First-principles data

We ran r²SCAN+rVV10 on the (011) Cs2PbO2 surface (P-1) and found that its IP is 3.16 eV.